Computed values

amorphous In-Ga-O with In:Ga = 1:5, Ga atom (bonded to 5 O; 3.33 Å from the defect) at an O vacancy (charge +2; the missing O was bonded to 1 In and 2 Ga; nearest metals Ga at 2.2 Å, Ga at 2.4 Å, Ga at 2.8 Å, Ga at 2.8 Å and In at 2.9 Å)
functional: HSE06 on r²SCAN geometries
remark: such values missed their lab check; a learned potential made the glass
quadrupole interaction constant C_Q of the ⁷¹Ga nucleus: -23.1 MHz

amorphous Ga2O3, Ga atom (bonded to 4 O at 1.84 to 1.86 Å) (the lower in coupling of 2 such), defect-free, quenched sample 8
functional: HSE06 on r²SCAN geometries
remark: such values missed their lab check; a learned potential made the glass
quadrupole interaction constant C_Q of the ⁷¹Ga nucleus: -22.8 MHz

amorphous Ga-Zn-O with Ga:Zn = 5:1, Ga atom (bonded to 4 O; 2.93 Å from the defect) at an O vacancy (charge 0; the missing O was bonded to 3 Ga; nearest metals Ga at 1.5 Å, Ga at 1.7 Å, Ga at 2.9 Å, Ga at 3.0 Å and Zn at 3.5 Å)
functional: HSE06 on r²SCAN geometries
remark: such values missed their lab check; a learned potential made the glass
quadrupole interaction constant C_Q of the ⁷¹Ga nucleus: 9.3 MHz

amorphous In-Ga-Zn oxide (In:Ga:Zn = 1:4:1), Ga atom (bonded to 5 O; 3.72 Å from the defect) at an O vacancy holding one H (charge +1; as H on metal; the missing O was bonded to 1 In, 1 Ga and 1 Zn; nearest metals Ga at 1.9 Å, In at 2.2 Å, Zn at 2.2 Å, Ga at 3.4 Å and Ga at 3.6 Å)
functional: r2SCAN
remark: such values missed their lab check; a learned potential made the glass
quadrupole interaction constant C_Q of the ⁷¹Ga nucleus: -7.8 MHz
asymmetry parameter η of the electric field gradient tensor: 0.44